{"formula": "4H-SiC", "case": "Si-site Ge, 4H polytype, Si(h) site, q = 0", "xc": "HSE06 (partly with r2SCAN force constants) + T-matrix", "remark": "not checked against measurements", "minimum resonant phonon-scattering frequency, sharp or broad, from the phase shifts δ(ω) [THz]": 6.8}